{"compound": "(N_O + H) near the a-SiO2/a-InGaZnO4 interface (model 2)", "system": "6.4 Å into the a-InGaZnO4 from interface 1", "method": "HSE06", "remark": "one site in one model; its depth differs with its charge; this method missed its lab check", "a_iso (14N, atom with the most spin, q = +5) [MHz]": 44.3}
{"compound": "Ga vacancy near the Al2SiO5/GaN(0001) interface", "system": "GaN side of interface 1, the Ga-face (0001) of GaN facing Al2SiO5, 3.5 Å in, 4 N neighbours", "method": "HSE06", "remark": "one site in one model; the defect moves or rebonds away from this site; this method missed its lab check", "a_iso (14N, atom with the most spin, q = +2) [MHz]": 52.2}
{"compound": "Ga vacancy near the interface of Si3N4 on the polar faces of Al0.25Ga0.75N", "system": "5.8 Å into the Al0.25Ga0.75N from interface 1, the metal face, (0001), of Al0.25Ga0.75N against Si3N4, site bonded to 4 N", "method": "HSE06", "remark": "one site in one model; this method missed its lab check", "a_iso (14N, atom with the most spin, q = -2) [MHz]": 38.8}
{"compound": "interstitial O at the interfaces of SiO2 on both polar surfaces of GaN", "system": "0.2 Å into the GaN from interface 1, the Ga face, (0001), of GaN against SiO2, bonded to 2 Ga + 1 N at charge +2, bonded to 3 Ga at charge -2", "method": "HSE06", "remark": "one site in one model; this method missed its lab check", "a_iso (14N, atom with the most spin, q = +1) [MHz]": 36.5}
{"compound": "N on O's site with added F near the interface of amorphous Al2O3 on amorphous InGaZnO4", "system": "2.5 Å into the amorphous InGaZnO4 from interface 1", "method": "HSE06", "remark": "one site in one model; this method missed its lab check", "a_iso (14N, atom with the most spin, q = +3) [MHz]": 41.9}
{"compound": "V_O + N near the interface of m-HfO2(001) on amorphous SiO2", "system": "z = 0.5 Å into m-HfO2, with z = 0 at interface 2", "method": "HSE06", "remark": "one site in one model; this method missed its lab check", "a_iso (14N, atom with the most spin, q = +2) [MHz]": 23.2}